Relaxed structures from a DFT study of these cases:
- an N vacancy with added S near the interface of SiO2 on the polar faces of GaN
- an N vacancy near the interface of SiO2 on the polar faces of GaN

They can include metastable forms and reference structures, such as a clean host or a free molecule. Learned potentials proposed many of the starting structures, and made any amorphous part.

A periodic cell (Ga79H6N75O73Si33), relaxed in r2SCAN:
266
Lattice="11.4786 0 0 -0.4415 11.4701 0 0.483 -0.349 25.1699" pbc="T T T"
N 2.295 8.887 0.441
N 8.455 7.246 0.511
N 4.591 11.151 0.605
N 9.374 4.225 0.704
N 6.242 4.924 0.747
N 3.215 5.775 0.728
N 0.11 6.521 0.723
N 5.405 8.05 0.695
N 10.707 9.606 0.828
N 7.719 10.389 0.834
N 1.885 0.503 0.851
N 10.31 1.23 0.907
N 7.191 1.967 0.894
N 1.005 3.514 0.854
N 4.103 2.768 0.967
Ga 4.067 9.388 1.222
Ga 3.718 0.926 1.346
Ga 8.007 5.476 1.269
Ga 1.872 7.103 1.272
Ga 10.248 7.779 1.257
Ga 7.194 8.588 1.328
Ga 1.025 10.132 1.325
Ga 6.757 0.153 1.378
Ga 8.971 2.474 1.435
Ga 2.757 4.04 1.45
Ga 11.115 4.782 1.368
Ga 4.99 6.242 1.38
Ga 0.56 1.748 1.499
Ga 5.875 3.229 1.526
Ga 9.449 10.93 1.491
N 10.246 7.823 3.248
N 4.085 9.363 3.226
N 6.748 0.169 3.34
N 3.678 0.941 3.328
N 11.142 4.774 3.326
N 8.054 5.545 3.26
N 4.978 6.302 3.323
N 1.892 7.093 3.256
N 7.184 8.583 3.28
N 1.02 10.117 3.287
N 0.58 1.73 3.419
N 8.946 2.489 3.387
N 5.865 3.24 3.439
N 2.762 4.029 3.383
N 9.412 10.893 3.414
Ga 0.115 6.573 3.911
Ga 8.502 7.31 3.941
Ga 5.409 8.096 3.926
Ga 2.343 8.858 3.94
Ga 10.736 9.589 3.947
Ga 1.911 0.429 3.957
Ga 10.283 1.221 4.016
Ga 7.187 1.948 4.008
Ga 4.082 2.728 4.004
Ga 0.992 3.526 4.005
Ga 9.371 4.291 3.968
Ga 6.312 5.046 3.985
Ga 3.208 5.824 3.964
Ga 7.629 10.363 3.968
Ga 4.541 11.128 3.957
N 1.899 0.439 5.908
N 7.172 1.967 5.944
N 0.993 3.521 5.939
N 9.374 4.302 5.92
N 6.304 5.055 5.935
N 3.219 5.823 5.92
N 0.126 6.577 5.886
N 8.504 7.331 5.904
N 5.424 8.098 5.902
N 2.347 8.867 5.909
N 10.743 9.611 5.9
N 7.627 10.374 5.92
N 4.544 11.14 5.924
N 10.283 1.22 5.959
N 4.082 2.747 5.956
Ga 8.938 2.507 6.535
Ga 1.887 7.085 6.545
Ga 10.269 7.843 6.544
Ga 9.405 10.879 6.532
Ga 6.755 0.182 6.57
Ga 3.653 0.946 6.555
Ga 0.591 1.722 6.555
Ga 5.864 3.269 6.563
Ga 2.752 4.043 6.555
Ga 11.147 4.796 6.551
Ga 8.055 5.564 6.601
Ga 4.985 6.322 6.581
Ga 7.187 8.6 6.574
Ga 4.114 9.362 6.569
Ga 1.016 10.141 6.555
N 6.764 0.196 8.528
N 3.652 0.96 8.508
N 0.607 1.719 8.506
N 8.921 2.513 8.46
N 5.86 3.286 8.513
N 2.73 4.06 8.496
N 11.149 4.79 8.501
N 1.895 7.092 8.511
N 10.262 7.862 8.493
N 7.19 8.612 8.537
N 1.03 10.163 8.521
N 9.419 10.882 8.471
N 8.044 5.568 8.56
N 4.99 6.318 8.558
N 4.13 9.368 8.55
Ga 10.266 1.236 9.008
Ga 7.177 2.001 9.147
Ga 4.068 2.782 9.066
Ga 9.38 4.271 9.142
Ga 0.094 6.586 9.101
Ga 2.336 8.884 9.111
Ga 4.552 11.188 9.131
Ga 1.914 0.46 9.218
Ga 0.982 3.507 9.172
Ga 3.224 5.805 9.168
Ga 8.517 7.349 9.217
Ga 5.46 8.079 9.216
Ga 10.747 9.63 9.167
Ga 7.672 10.396 9.168
Ga 6.292 5.038 9.259
N 10.233 1.272 10.886
N 4.015 2.831 10.948
N 0.104 6.615 11.036
N 7.139 2.008 11.102
N 0.936 3.462 11.146
N 9.381 4.254 11.062
N 2.364 8.881 11.105
N 10.805 9.652 11.11
N 7.735 10.424 11.118
N 4.538 11.203 11.111
N 3.208 5.819 11.151
N 8.514 7.35 11.157
N 5.462 8.094 11.238
N 1.953 0.475 11.281
N 6.259 5.019 11.283
Ga 1.863 7.087 11.461
Ga 4.138 9.405 11.51
Ga 9.537 10.992 11.636
Ga 6.806 0.212 11.725
Ga 3.765 1.114 11.746
Ga 0.447 1.633 11.673
Ga 8.933 2.483 11.701
Ga 5.742 3.178 11.739
Ga 11.131 4.816 11.692
Ga 2.705 4.01 11.805
Ga 8.094 5.538 11.78
Ga 10.287 7.882 11.875
Ga 7.27 8.66 11.876
Ga 1.041 10.134 11.909
Ga 4.945 6.308 11.979
O 10.986 0.326 13.158
O 4.869 2.041 13.192
H 2.723 3.938 13.322
O 11.202 5.265 13.44
H 10.354 8.017 13.396
O 6.629 -0.13 13.462
O 8.985 1.983 13.451
O 8.497 5.337 13.513
O 1.417 9.731 13.631
O 7.291 8.924 13.674
O 4.812 6.24 13.796
Si 9.852 0.884 14.255
Si 9.874 5.335 14.344
Si 7.05 10.352 14.397
O 3.067 7.935 14.674
O 8.508 11.067 14.693
Si 4.936 2.389 14.806
O 6.102 3.541 14.874
Si 2.361 9.39 14.876
O 3.566 10.49 14.907
Si 3.892 6.585 15.081
O 3.473 2.89 15.286
O 9.89 4.044 15.306
O 2.752 5.43 15.301
O 9.855 6.633 15.343
O 10.611 1.528 15.526
O 5.329 1.134 15.729
O 6.109 10.237 15.729
O 0.911 3.437 15.777
Si 2.438 3.965 15.925
O 7.465 5.729 15.991
Si 4.698 11.008 15.961
Si 10.848 3.036 16.093
Si 6.819 4.229 16.171
O 1.579 9.404 16.277
Si 8.658 6.796 16.406
O 4.733 6.773 16.496
O 8.304 8.386 16.584
O 7.834 3.157 16.821
O 10.554 9.808 16.847
O 5.603 4.432 17.232
O 2.666 4.05 17.497
Si 0.542 9.505 17.491
Si 9.068 9.538 17.45
O 4.147 10.721 17.454
O 10.327 3.091 17.647
O 8.153 10.865 17.663
Si 5.266 5.913 17.806
O 9.153 6.344 17.883
Si 8.764 3.068 18.153
O 0.547 8.103 18.324
O 0.992 10.725 18.483
O 6.612 6.384 18.633
O 8.468 1.695 18.932
Si 2.771 4.809 18.897
O 4.072 5.786 18.886
Si 7.989 0.16 18.983
O 9.392 9.066 18.975
Si 4.396 11.188 18.988
O 6.401 0.062 19.085
Si 8.13 5.896 19.058
O 8.319 4.281 19.151
O 1.467 5.721 19.177
O 4.027 1.098 19.27
Si 0.993 7.206 19.602
O 2.929 3.597 19.932
Si 1.199 -0.206 20.005
O 3.964 9.968 19.988
O 1.67 1.325 20.249
Si 3.144 2.039 20.263
O 2.258 7.935 20.294
Si 9.45 10.004 20.306
O 8.121 10.911 20.325
O 10.675 11.059 20.349
O 8.577 6.575 20.453
O 11.228 7.002 20.642
Si 2.828 9.302 20.945
O 1.612 10.366 21.038
Si 9.774 7.29 21.283
O 9.563 8.889 21.453
O 3.954 2.163 21.654
O 5.349 0.036 22.33
O 3.235 8.925 22.479
Si 4.839 1.478 22.797
O 9.65 6.728 22.824
O 5.739 8.977 23.41
O 4.906 4.473 23.523
O 11.068 4.603 23.547
O 1.097 7.681 23.524
O 9.776 2.25 23.624
O 6.054 2.251 23.555
O 8.357 4.425 23.635
O 2.321 5.076 23.568
O 1.127 1.223 23.732
O 6.976 6.586 23.664
O 7.792 -0.223 23.798
O 4.284 6.925 23.806
Si 2.275 8.727 23.788
O 8.343 8.662 23.804
Ga 5.606 10.716 23.78
O 9.921 10.681 23.818
Ga 0.752 5.926 23.93
Si 8.531 7.076 23.937
O 1.644 10.232 23.872
O 3.709 1.054 23.955
Si 9.788 3.79 24.048
Ga 6.599 4.018 23.963
Ga 10.861 0.922 24.102
Si 3.772 5.404 24.1
Si 5.737 7.579 24.094
Si 8.453 10.195 24.231
Si 2.315 0.309 24.259
H 7.647 1.587 25.037
H 1.501 3.118 25
H 11.138 9.375 24.981
H 4.656 2.449 25.121
